Computed values

With r2SCAN, we obtain for the (001) facet of Cr2Rh3Pt4 (C2/m, #12) (15.3-Å-thick slab) (remark: not the ground state; doubtful) an electron work function of 4.6 eV.